Simulation summary

r²SCAN predicts that an O atom (bonded to 2 In and 1 Ga; 3.57 Å from the defect) at interstitial H (charge +1; as a hydroxyl; nearest metals In at 2.6 Å, In at 2.7 Å, Ga at 3.0 Å, Ga at 3.1 Å and Zn at 3.1 Å) in amorphous InGaZnO4 of low density (5.24 g/cm³) (remark: such values missed their lab check; a learned potential made the glass) has a quadrupole coupling C_Q of ¹⁷O of 5.28 MHz and a field-gradient asymmetry η of 0.36.